First-principles data

CdHgSTe [P4/mmm], with the lattice vectors of GeHgSTe; r²SCAN (remark: doubtful); mean Fermi velocity: 8.930 10⁵ m/s